We ran HSE06 on a tungsten atom occupying a hafnium lattice site (W_Hf) in monoclinic hafnium(IV) oxide in P2_1/c (charge +1, spin 1/2, about C1 symmetry, nucleus: W with 7 O at 1.91 to 2.21 Å, part of the defect and with the most spin) (remark: transition-metal guests' couplings missed their lab check; much of the isotropic part may be the PAW potential's error; the PAW potential made test molecules' isotropic parts too large; the orbital term is left out, and may be large; the isotropic part lacks core polarization; in a test radical the isotropic part was over 25% off the all-electron value) and found that its ¹⁸³W Fermi contact coupling a_iso is -175 MHz.